HSE06 hybrid DFT gives a B_i center in Al3InP4 in P-43m (ordered alloy) a B–P nearest-neighbour bond length for charge +3 of 2.08 Å, a B–P nearest-neighbour bond length for charge 0 of 1.89 Å and a B–P nearest-neighbour bond length for charge -1 of 1.95 Å.